DFT results

When H2* on Si-terminated HfSi(210) (cell axes b < c < a) is calculated with rev-vdW-DF2 (remark: this method missed its lab check on binding energies), the harmonic Gibbs free energy of adsorption at 10 Pa and 200 °C is 0.59 eV, the harmonic Gibbs free energy of adsorption at 10 Pa and 300 °C is 0.78 eV and the harmonic Gibbs free energy of adsorption at 10 Pa and 400 °C is 0.97 eV.
We ran optB88-vdW//rev-vdW-DF2 on SiH2F2 adsorbed on Mo(111) (remark: the same calculation in rev-vdW-DF2 missed its lab check on binding energies; some starts fell apart, so it may be short-lived) and found that its harmonic Gibbs free energy of adsorption at 10 Pa and 200 °C is -0.24 eV, its harmonic Gibbs free energy of adsorption at 10 Pa and 300 °C is 0.01 eV and its harmonic Gibbs free energy of adsorption at 10 Pa and 400 °C is 0.26 eV.